polar orthorhombic ZrO$_2$ (space group 29) with cation-site Lu at 12.5% and compensating O vacancies on 3.12% of the O sublattice, all stresses relaxed to zero, one SQS model Zr$_{28}$Lu$_4$O$_{62}$, homogeneous (not domain-wall) switching with polar and spacer layers swapped | HSE06 on r2SCAN+rVV10 geometries | calculated energy gap (at the transition state) 4.9 eV
rutile cell of 8 TiO$_2$ formula units in which germanium replaces 1 of the titanium atoms, P-1 phase in a (101) film epitaxially constrained to the IrO$_2$ lattice, referred to ideal rutile axes | PBEsol (remark: the same calculation in PBEsol on the r2SCAN+rVV10 structure missed its lab check) | ε$_∞$ along a 6.94 | high-frequency dielectric constant along b 6.72 | high-frequency relative permittivity parallel to the c axis 8.15
AlMe2Cl adsorbed on β-Si3N4(0001) with 6.0 OH and 6.0 NH per nm², molecular adsorption, coverage 0.67 nm⁻² | ωB97M-V//r2SCAN+rVV10 (remark: not checked against measurements; counts from the monomer, though the vapour can be largely dimers; the surface is metastable, as it has a lower form; a bond of the surface opens) | electronic adsorption energy ΔE$_{ads}$, exothermic negative -1.57 eV
a-In–Ga–Zn–O with cation ratio In:Ga:Zn = 1:4:1, Zn atom (bonded to 4 O; 2.53 Å from the defect) at interstitial H (charge -1; as a hydroxyl; nearest metals Ga at 2.4 Å, Zn at 2.5 Å, Zn at 2.5 Å, Ga at 2.8 Å and In at 3.0 Å) | LAK on r2SCAN geometries (remark: such values missed their lab check; a learned potential made the glass; it may ionize in a larger cell; metals trap two of the electrons, and in HSE06 such forms are almost never as stable as charge +1) | ⁶⁷Zn NQCC (C_Q) 40.3 MHz
reaction Al(N(CH3)2)(Cp)* → Al(N(CH3)2)* + (Cp)* on Al-terminated RuAl(100) | rev-vdW-DF2 | length of the breaking Al-C bond in the transition state 2.51 Å | ν‡ (magnitude of the imaginary frequency, fixed slab) 57 cm⁻¹ | net Bader charge of the adsorbate at the transition state -0.85 e | ΔZPE‡ (forward) -0.05 eV
H-covered Si(001)-2×1, with one P atom just under the site, reaction SiCl2(g) + H* → SiHCl2* (insertion in a surface bond) at a surface Si atom, 2.36 nm² cell | rev-vdW-DF2//r2SCAN+rVV10 (remark: not checked against measurements; a barrierless path may exist; its electronic state is in doubt; other bonds change too) | energy barrier measured from the start of the path 0.49 eV | transition-state energy relative to the separated reactants -0.33 eV | E$_a$,rev 1.37 eV
LaRhZn in Pnma, r²SCAN meta-GGA geometry, axes labelled c, a, b from longest to shortest | LAK | G/A (ballistic) across (001) 0.236 ×10¹⁵ S/m² | G/A (ballistic) across (100) 0.282 ×10¹⁵ S/m² | G/A (ballistic) across (010) 0.397 ×10¹⁵ S/m² | G/A (ballistic) across (110) 0.379 ×10¹⁵ S/m² | G/A (ballistic) across (101) 0.280 ×10¹⁵ S/m² | G/A (ballistic) across (011) 0.392 ×10¹⁵ S/m²
Ru(0001) (clean surface), reaction [C2F3O2]* + Ru(tmm)(CO)3 → [C2F3O2]Ru(tmm)(CO)2* + CO (Ru(tmm)(CO)3 = tricarbonyl(trimethylenemethane)ruthenium) at a full inhibitor layer of CF3COOH (bound by CF3COOH → C2O2F3* + ½ H2; 6.3 per nm²), less one molecule per cell,, A = 1.57 nm² per cell | optB88-vdW//r2SCAN+rVV10 (remark: not checked against measurements) | reaction energy with the products still adsorbed, referenced to the separated reactants 2.03 eV
CCF* → CF* + C* on Ir(111) | harmonic transition-state theory on r2SCAN+rVV10//rev-vdW-DF2 (remark: the same calculation in rev-vdW-DF2 missed its lab check on barriers; the saddle has no imaginary mode on a rigid slab; DFT didn't follow the whole path) | log₁₀ of the forward rate constant k$_f$ (s⁻¹) at 200 °C 8.1 | log₁₀ of the forward rate constant k$_f$ (s⁻¹) at 300 °C 8.9 | log₁₀ of the forward rate constant k$_f$ (s⁻¹) at 400 °C 9.5 | log10 of the backward rate constant in site⁻¹ s⁻¹ at 300 °C and unit coverages -1.2
a-In–Ga–Zn–O with cation ratio In:Ga:Zn = 1:1:2, In atom (with a share of the trapped electrons; neighbours O at 2.11, 2.15, 2.42 and 2.63 Å; nearest metal Zn at 2.56 Å; 1.63 Å from the defect) at an O vacancy (charge 0; the missing O was bonded to 1 In and 3 Zn; nearest metals In at 1.6 Å, Zn at 1.8 Å, Zn at 2.3 Å, Zn at 2.4 Å and Ga at 3.6 Å) | r2SCAN (remark: not checked against measurements; a learned potential made the glass; with the core hole its sign may differ) | initial-state indium 1s core-electron binding energy minus its mean value in the film without defects 0.42 eV | initial-state In 1s core-level shift (CLS) from the same atom's binding energy in the pristine structure 0.42 eV
reaction Rh(cod)(Cp)* → Rh(cod)* + (Cp)* on Rh(111) precovered with 10.2 H per nm², 1.57 nm² cell, cod: 1,5-cyclooctadiene | r2SCAN+rVV10//rev-vdW-DF2 (remark: the same calculation in rev-vdW-DF2 missed its lab check on clean surfaces' barriers; the saddle is mainly another motion than the bond's breaking; the slab's lower magnetic state isn't used) | intrinsic activation energy of the surface step, from the adsorbed reactant 0.79 eV
F-terminated wurtzite ZnO(10-10) with 11.9 F/nm², reaction Zn* + 2 F* + CH4(g) → Zn vacancy + ZnF(CH3)(g) + HF(g) at a top Zn atom (originally bonded to 4 F and 1 O), surface area of 1.34 nm² per cell | ωB97M-V//r2SCAN+rVV10 (remark: r2SCAN+rVV10 missed its lab check on which materials etch; the surface is metastable, as it has a lower form) | energy of the overall reaction per atom removed 3.27 eV
the reaction MoOCl4* + SiH3* → MoOCl3* + SiH3Cl* on Si-terminated Mo5Si3(110) | harmonic transition-state theory on rev-vdW-DF2 (remark: this method missed its lab check on barriers; further bonds break past the saddle) | log10 of the site-normalized forward rate constant in s⁻¹ at unit coverages, 200 °C -4.2 | log10 of the site-normalized forward rate constant in s⁻¹ at unit coverages, 300 °C -1.1 | log10 of the site-normalized forward rate constant in s⁻¹ at unit coverages, 400 °C 1.1
SiH3(NMe2) adsorbed on bare α-quartz SiO2(0001), closed by siloxane bridges, coverage 0.70 per nm², intact | ωB97M-V//r2SCAN+rVV10 (remark: not checked against measurements) | electronic adsorption energy ΔE$_{ads}$, exothermic negative -0.49 eV
the gas-phase reaction Ge2H6 + HF → GeH3F + GeH4 | PBE0-D3(BJ) (remark: not checked against measurements) | enthalpy of reaction at 298 K -12.9 kJ mol⁻¹ | molar reaction entropy Δ_rS_m at 298 K and 1 bar -3 J/(mol K)
copper–tin neutral-atom pair in isolation, lowest-lying state found, unrestricted orbitals | scalar-relativistic r2SCAN | total spin squared ⟨S²⟩ at an interatomic distance of 2.2 Å 0.76
silicon (100) surface in the 2×1 reconstruction with one hydrogen atom bonded to each dimer atom, surface Si atom (bonded to 3 Si, and to O of the adsorbate; level with the adsorbate-free surface's top heavy atom) beside reacted acetylacetone (enol) (turned into C5H9O2 (with H from the slab, on Si)), adsorbate coverage of 0.85 per nm² | PBEsol ΔSCF on r2SCAN+rVV10 geometries (remark: other products may be lower) | Si 2p3/2 binding energy (referenced to the vacuum level of the adsorbate-free surface, calibrated to one measured line) 104.79 eV | Si 2p3/2 relative binding energy (substrate line set to zero) 0.80 eV
dissociative attachment process e + TiF$_2$(OH) → F + TiF(OH)⁻ in the gas phase | PBE0-D3(BJ)//ωB97X-D3(BJ) (remark: not checked against measurements) | reaction threshold energy from thermochemistry at 0 K 5.67 eV
hydroxyl-terminated α-Al$_2$O$_3$(0001) at a bridging OH coverage of 15.3 nm⁻², O atom (in C3H8AlO2; bonded to C and Al; accepting an H bond from O) of the adsorbed product of the step O-AlMe(OiPr)* + H2O → O-Al(OH)(OiPr)* + CH4 (earlier: AlMe2(OiPr) monomer binds at O-H and loses Me as CH4), adsorbate coverage of 0.73 per nm² | PBEsol ΔSCF on r2SCAN+rVV10 geometries (remark: its lab check passed, but had no case like this; the product may have lower forms) | O 1s binding energy (referenced to the vacuum level of the adsorbate-free surface, calibrated to one measured line) 535.03 eV | O 1s relative binding energy (substrate line set to zero) 0.69 eV
gas-phase reaction AsH2(tBu) + H2O → AsH(tBu)(OH) + H2 | transition-state theory on ωB97M-V//PBE0-D3(BJ) (remark: not checked against measurements; the barrier from the reactants' complex may be much higher) | log10(k′/s⁻¹), with k′ the pseudo-first-order rate constant at 100 Pa co-reactant and 200 °C -23.0 | log10(k′/s⁻¹), with k′ the pseudo-first-order rate constant at 100 Pa co-reactant and 300 °C -18.6 | log10(k′/s⁻¹), with k′ the pseudo-first-order rate constant at 100 Pa co-reactant and 400 °C -15.5
adsorbate-free CoSi$_2$(111) cut to expose an intact Si-Co-Si sandwich layer, intact adsorbed acetylacetone (enol), adsorbate coverage of 0.91 per nm² | r2SCAN on r2SCAN+rVV10 geometries | work function after adsorption 4.22 eV
Al$_3$Sc in Pm-3m, S atom occupying an Al lattice site (S$_{\mathrm{Al}}$) | r2SCAN + defect scattering theory (remark: not checked against measurements) | residual resistivity increase per at.% of defects, dilute limit 18.1 μΩ cm per at.%
tetragonal (P42/nmc) HfO$_2$ with Si on 12.5% of the cation sites, the dopants occupying adjacent cation planes in turn, normal to the c axis of the polar phase, fully relaxed Hf$_{28}$Si$_4$O$_{64}$ supercell | HSE06 (remark: not checked against measurements; the tetragonal cell is distorted, and is tetragonal only on average) | calculated energy gap (counting any defect levels) 6.3 eV
Si dangling bond (Si₂Ge back-bonds) near the interface of HfO$_2$/SiO$_2$ with Si$_{0.75}$Ge$_{0.25}$(001) strained to the Si lattice, d = 0.5 Å into Si$_{0.75}$Ge$_{0.25}$, measured from interface 1 (SiO$_2$ on the upper (001) face of Si$_{0.75}$Ge$_{0.25}$) | TASK (remark: one site in one model; shallow levels aren't counted) | equilibrium charge state with E$_F$ = E$_{VBM}$ of Si$_{0.75}$Ge$_{0.25}$ 0.00 e | stable defect charge state at E$_F$ = E$_C$ of Si$_{0.75}$Ge$_{0.25}$ -1 e